Computed values

Task: estimate the r2SCAN result for Pd2F5 (P-1).
Answer: cell length a 5.059 Å, b-axis lattice constant 5.969 Å and c lattice constant 6.941 Å

Q: What does PBEsol give for a monoclinic Co$_4$Ni(001) slab (C2/m) (10.5 Å film)?
A: The average nearest-neighbor distance is 2.400 Å, the film thickness measured between the outermost atomic centers is 9.227 Å and the min. internuclear distance is 2.379 Å.

Task: estimate the OFR2 result for Pt$_{Au}$ in orthorhombic AuCa$_4$Ga$_3$ (Pmm2) (1 in 4) (remark: doubtful: it includes the strain energy of another functional's geometry).
Answer: energy of substitution -0.53 eV

Task: estimate the HISS result for the (010) surface of Ba2CN2I2 (C2/m) (9.5 Å film) (remark: doubtful: it includes the strain energy of another functional's geometry).
Answer: γ$_{surf}$ 0.22 J m⁻²

Q: What does r2SCAN+SOC give for Y5AgIn4 (P4/mmm)?
A: The ΔH$_f$ is -0.58 eV per atom.

Task: estimate the HSEsol result for tetragonal CoTi$_4$Zr (P4/mmm).
Answer: net magnetization 0.07 μB/atom

Task: estimate the HSE06 result for tetragonal Co$_3$Fe$_8$MnNi$_4$ (P4mm) (remark: doubtful: it includes the strain energy of another functional's geometry).
Answer: ΔH$_f$ 0.04 eV per atom

Task: estimate the HSE06 result for a hexagonal Fe$_3$Sn(10-10) slab (P6$_3$/mmc) (13.9 Å film).
Answer: average DOS within approximately ±0.2 eV of the Fermi level 0.317 states/eV per atom, spin polarization around the Fermi energy -23.38 % and largest local magnetic moment (spin contribution) 3.048 μ_B

Task: estimate the LDA result for a two-dimensional (2D) nanosheet of monoclinic IrSe$_4$Sn (C2/m) (4 layers).
Answer: vacuum work function 5.83 eV

Q: What does LDA give for a (001) thin film of rhodium (about 9 Å thick, with Ni for the outermost Rh)?
A: The vacuum work function is 5.11 eV.

Task: estimate the r2SCAN result for trigonal Cd$_3$MgSe$_2$Te$_2$ (P3m1).
Answer: cell length a 4.467 Å and c lattice constant 29.16 Å

Q: What does r2SCAN+D3(BJ) give for a sheet of Ca2In2S5 (P-3m1) (2 layers)?
A: The electron affinity (EA) is 4.66 eV.